Simulation summary

We ran r2SCAN+rVV10 on CaBi₂Te₄ [Pnma] and found that its ρ is 6.66 g/cc, its ΔE vs. competing phases is 78 meV/atom and its energy of cohesion is 3.14 eV/atom.
When LaW₂Os₂B₄ [P-4] is calculated with PBE, the ρ is 12.68 g/cc, the ΔE vs. competing phases is 124 meV/atom, the energy of cohesion is 7.27 eV/atom and the electronic density of states at the Fermi level N(EF) is 0.58 per eV per atom.